Simulation summary

When AgNi₃ (Cmmm) is calculated with PBEsol, the mass density is 9.848 g cm⁻³, the mean NN distance is 2.563 Å, the cell parameter a is 5.134 Å, the length of lattice vector b is 7.206 Å, the cell parameter along the c axis is 2.588 Å and the Ni-site bond length averaged over the 12 nearest neighbours is 2.568 Å. We ran r2SCAN on Al2PAs (R3m) (+1.2% biaxial strain in the (0001) plane) and found that its V/N is 22.1 Å³ per atom. We ran AM05 on NbTaC₂ (P-3m1) and found that its DOS near E_F (about ±0.4 eV) is 0.327 states/eV per atom. When HfSiC₂ (P3m1) (+1% strain applied along the [0001] axis) is calculated with HSE06@PBE, the computed E_g^dir is 1.968 eV. When Al3Fe (Pm-3m) is calculated with PET-OMAD-S (machine-learned potential), the V/N is 13.3 Å³ per atom. When MnFePtNi (P4mm) is calculated with MACE-MPA-0 (machine-learned potential) (remark: not the ground state), the elastic stiffness coefficient c11 is 152.1 GPa, the elastic stiffness coefficient c12 is 211.1 GPa, the elastic stiffness coefficient c13 is 157.5 GPa, the elastic stiffness coefficient c33 is 190.4 GPa and the elastic stiffness coefficient c44 is 95.75 GPa. When AlInYN₃ (C2/m) (at the lattice parameters of ScInAlN₃) is calculated with PBEsol, the minimum optical phonon frequency ω_min at the Γ point (imaginary modes negative) is 127.3 cm⁻¹, the orientationally averaged electronic relative permittivity ε_r,∞ is 7.833 and the direction-averaged n(0) is 2.799. We ran PBE+D4 on Cd₂SSe (P3m1) ((0001) biaxial strain, ε = +1%) and found that its hole effective mass (harmonic mean over directions) is 0.251 m_0, its strain-induced change in total energy is 1.461 meV atom⁻¹ and its half-trace of the in-plane stress tensor (compression negative) is 0.837 GPa. When Sb2AlP2As (I-4m2) is calculated with PBEsol, the formation enthalpy is 0.10 eV per atom. When La2TiRuO6 (P4/mmm) (at 6 GPa) is calculated with SevenNet-l3i5 (machine-learned potential), the V/N is 12.2 Å³ per atom. We ran PET-OMat-S (machine-learned potential) on TaSi₄C₅ (P3m1) and found that its K_0 is 202 GPa. We ran PET-OMat-S+D3(BJ) (machine-learned potential) on CuPt-ordered In2PAs (R3m) and found that its formation enthalpy is -0.17 eV per atom. When Ga₃P₂As (I-4m2) is calculated with PBE0, the computed VBM–CBM gap is 2.60 eV. When CdHgZnSe3 (Imm2) is calculated with MACE-MPA-0 (machine-learned potential), the V/N is 28.2 Å³ per atom. We ran PBEsol on Ag₃Mg (P6₃/mmc) (at the lattice parameters of MgCd₃) and found that its computed VBM–CBM gap is 0.00 eV. We ran rev-vdW-DF2 on Re₄S₃Se₃Te₂ (P3m1) and found that its V/N is 20.4 Å³ per atom. When GeSnS₃Se (P3m1) (-4.5% biaxial strain in (0001), no Poisson relaxation) is calculated with r2SCAN+rVV10, the strain-induced change in total energy is 55.62 meV atom⁻¹ and the half-trace of the in-plane stress tensor (compression negative) is -9.825 GPa. We ran rSCAN on SnZnNiCo (P4mm) and found that its DOS near E_F (about ±0.2 eV) is 0.457 states/eV per atom, its mean Fermi speed is 5.322 10⁵ m/s, its spin polarisation in the vicinity of the Fermi level is -8.69 % and its largest atomic spin magnetic moment is 1.053 μ_B. When Ni (Fm-3m) is measured, the C12 is 147.3 GPa (fcc), the Poisson's ratio is 0.306 (293 K) and the longitudinal speed of sound is 5.63 km/s (polycrystal, 293 K). We ran PBEsol on Ni (Fm-3m) (remark: doubtful) and found that its elastic stiffness coefficient c12 is 185.2 GPa, its ν_VRH is 0.296 and its longitudinal sound speed in the polycrystalline material is 6.319 km s⁻¹. We ran LDA on TiSeS (P-3m1) (+1.6% strain applied along the [11-20] axis) and found that its DOS near E_F (about ±0.2 eV) is 0.285 states/eV per atom. In the lab, Ga2ZnO4 (Fd-3m) shows a = 8.334 Å (spinel, single crystal, 298 K) and a density of 6.1544 g/cm³. We ran PBE on spinel Ga₂ZnO₄ (Fd-3m) and found that its cell parameter a is 8.453 Å, its mass density is 5.913 g cm⁻³ and its mean NN distance is 2.005 Å. We ran PBEsol on ZnMg₂O₃ (Immm) ((010) biaxial strain, ε = -2.4%) (remark: without LO-TO splitting) and found that its ω_max(Γ) is 534 cm⁻¹. We ran SCAN on ZrTa₂HfSi₄ (Pmm2) ((001) biaxial strain, ε = +1%) and found that its DOS near E_F (about ±0.2 eV) is 0.397 states/eV per atom. We ran PBE on CrVNi₃Sb₄ (P6₃/mmc) and found that its V/N is 17.5 Å³ per atom.